We ran GGA-PBEsol on Ta2NbP3 (P-62c) and found that its softest optical mode frequency at q = 0 (negative if unstable) is -68.85 cm-1.
We ran Stillinger-Weber (force field) on Zn₂SSe (P6₃mc) (+1% biaxial strain parallel to (0001)) and found that its softest optical mode frequency at q = 0 (negative if unstable) is 60.72 cm-1.
We ran vdW-DF-cx on AgAlPCl (R3m) and found that its softest optical mode frequency at q = 0 (negative if unstable) is -73.24 cm-1.
We ran revPBE+D3(BJ) on In₂PAs (P4̄m2) and found that its softest optical mode frequency at q = 0 (negative if unstable) is 50.42 cm-1.
We ran SevenNet-0+D3(BJ) (machine-learned potential) on stannite Cu₂HgGeS₄ (+2.25% biaxial strain parallel to (001)) and found that its softest optical mode frequency at q = 0 (negative if unstable) is 41.50 cm-1.
When WMoS₂Te₂ (P3m1) (+4.5% biaxial (0001) strain at constant perpendicular cell length) is calculated with PBE+D3(BJ), the softest optical mode frequency at q = 0 (negative if unstable) is 25.22 cm-1.
We ran GGA-PBEsol on HfZr₅N₆ (P2/m) and found that its softest optical mode frequency at q = 0 (negative if unstable) is 125.1 cm-1.
We ran GGA-PBEsol on Cd₂Cl₃Br (P6̄m2) and found that its softest optical mode frequency at q = 0 (negative if unstable) is -32.36 cm-1.
We ran MACE-MPA-0 (machine-learned potential) on Ta₂S₅ (Pbam) and found that its softest optical mode frequency at q = 0 (negative if unstable) is 24.71 cm-1.
When fluorite SiO₂ is calculated with GGA-PBEsol, the softest optical mode frequency at q = 0 (negative if unstable) is 277.2 cm-1 and the mean high-frequency relative permittivity is 4.367. Measurements on SiO2 (amorphous) find an electronic permittivity of 2.15 (high-frequency dielectric constant).
We ran Stillinger-Weber (force field) on a sheet of MoTe2 (+4% biaxial strain in its plane) and found that its softest optical mode frequency at q = 0 (negative if unstable) is 117.2 cm-1.
When Ti₂MoNi (P4/mmm) is calculated with EAM (force field), the softest optical mode frequency at q = 0 (negative if unstable) is 151.3 cm-1.
When CoPtSi₂ (P2₁) is calculated with MACE-MPA-0 (machine-learned potential), the softest optical mode frequency at q = 0 (negative if unstable) is 80.11 cm-1.
We ran GGA-PBE on InGaAsSb (R3m) and found that its softest optical mode frequency at q = 0 (negative if unstable) is 40.10 cm-1.
We ran rev-vdW-DF2 on CdI2-type MnI₂ (remark: not the ground state) and found that its softest optical mode frequency at q = 0 (negative if unstable) is 63.27 cm-1.
When Ti₂S₃Se (P3m1) is calculated with GFN1-xTB (tight binding) (remark: doubtful: it relaxed to a cell whose proportions differ from the given one's by over 8%), the softest optical mode frequency at q = 0 (negative if unstable) is 17.79 cm-1.